First-principles data

| crystal | space group | theory | σ_abs/V for a small spherical nanoparticle in water at λ = 400–700 nm [μm²/μm³] | σ_abs/V for a small spherical nanoparticle in water at λ = 700–1350 nm [μm²/μm³] |
|---|---|---|---|---|
| Ba3Pd4Ge4 | No. 71 | DFT-r2SCAN | 28 | 7.5 |